Simulation summary

r²SCAN predicts that cubic InP (F-43m) (under (001)[110] shear, all other stress components relaxed) has an initial shear modulus of 46 GPa. r²SCAN predicts that tetragonal WSi₂ (I4/mmm) (C11b structure, (010)[100] shear, all other stress components relaxed) has an initial shear modulus of 219 GPa. r²SCAN predicts that Ga2O3 (C2/m) (β-gallia-type structure, axes b < c < a, β = 104°, in shear on (100) along [00-1], other stresses relaxed) has an initial shear modulus of 85 GPa. r²SCAN gives ZrB2 (P6/mmm) (AlB2-type structure, in shear on (10-11) along [-12-10], other stresses relaxed) an initial shear modulus of 259 GPa. r²SCAN gives hexagonal GaN (P6₃mc) (hexagonal wurtzite, shear plane (11-22), shear direction [-1-123], cell otherwise free to deform) an initial shear modulus of 128 GPa. r²SCAN gives LiTaO3 (R3c) (LiNbO3-type structure, in shear on (01-12) along [01-1-1], other stresses relaxed) an initial shear modulus of 87 GPa. r²SCAN predicts that cubic CaF₂ (Fm-3m) (cubic fluorite, shear plane (001), shear direction [110], all other σij = 0) has an initial shear modulus of 35 GPa. r²SCAN gives cubic Al (Fm-3m) (under (110)[1-10] shear, all other stress components relaxed) an initial shear modulus of 38 GPa. r²SCAN predicts that GaAs (F-43m) (in shear on (110) along [1-10], other stresses relaxed) has an initial shear modulus of 33 GPa.